## SrClBr [R-3m, #166], (11-20) plane strained biaxially by +0.5%
r2SCAN+D3(BJ)-ATM results
mean electronic relative permittivity: 2.924
long-wavelength refractive index (mean over directions): 1.710

## RbMgSb [P4/nmm, #129]
GGA-PBEsol results
bulk modulus: 22 GPa

## SiGeN2O [P1], +0.75% biaxial strain in the (001) plane
r²SCAN results
theoretical smallest direct gap: 4.241 eV

## CdHgS2 [P3m1, #156], (2+2) SL
GGA-PBEsol results
remark: doubtful: the gap is so narrow that the bands may be crossed or inverted
theoretical band gap: 0.13 eV

## Zr2Ru3PdSi3 [Amm2, #38]
PBEsol+DMFT results
largest lasting moment of a d shell in the paramagnet: 0.146 μB
largest instantaneous moment of a d shell: 1.479 μB
mass enhancement of the quasiparticles: 1.103

## Co2RhAl3 [P4/mmm, #123]
HSE results
volume: 12.0 Å³ per atom

## MgZr2Zn [P4/mmm]
GGA-PBEsol results
bulk modulus: 88 GPa

## CsLuS2O8 [P-3m1, #164]
GGA-PBEsol results
mean electronic relative permittivity: 2.474
long-wavelength refractive index (mean over directions): 1.573
birefringence (extraordinary less ordinary index): -0.025

## GaAl3N2P2 [Pm, #6], uniaxial [001] strain of +1.5%
HSE results
theoretical band gap: 1.42 eV

## Cs2YScS4 [P-3m1, #164]
r²SCAN results
remark: without LO-TO splitting
highest zone-center phonon: 337 cm⁻¹

## CdHgZn2S4 [P-42m, #111]
GGA-PBEsol results
elastic constant C13: 60.40 GPa
elastic constant C33: 91.54 GPa
elastic constant C44: 33.71 GPa
Poisson's ratio (Hill average): 0.345
longitudinal speed of sound in a polycrystal: 4.318 km/s
transverse speed of sound in a polycrystal: 2.098 km/s

## CsPbO6I [P312, #149]
LDA results
theoretical smallest direct gap: 1.681 eV